| crystal | symmetry | system | theory | remark | quadrupole coupling eQVzz/h of ¹⁷O [MHz] | net spin on the atom (in its Voronoi cell) [electrons] |
|---|---|---|---|---|---|---|
| monoclinic HfO2 | P21/c | Al on Hf's site, charge 0, spin 1/2, about C1 symmetry, nucleus: O with 1 Al at 2.10 Å and 2 Hf at 2.29 Å, with the most spin | r²SCAN on HSE06 geometries | a lower, rearranged state exists | -12.6 | 0.781 |
| low quartz (silicon dioxide) | - | Nb<sub>Si</sub>, charge -1, spin 1, about C2 symmetry, nucleus: O with 2 Si at 1.61 to 1.63 Å, 3.4 Å from the atom with the most spin, mean of 2 alike | r²SCAN on HSE06 geometries | - | -5.23 | 0.009 |
| alpha-Al2O3 | R-3c | interstitial O next to interstitial O, charge -1, spin 1/2, about C1 symmetry, nucleus: O with 3 Al at 1.80 to 1.86 Å, 2.19 Å from the atom with the most spin | r²SCAN on HSE06 geometries | this charge is never the stable one | 3.65 | 0.062 |
| tetragonal rutile stannic oxide | - | Mg<sub>Sn</sub>, charge +1, spin 3/2, about Cs symmetry, nucleus: O with 2 Sn at 2.16 to 2.18 Å and 1 Mg at 2.22 Å, with the most spin, mean of 3 alike | r²SCAN on HSE06 geometries | a lower, rearranged state exists; the ground state is unsure | -12.0 | 0.825 |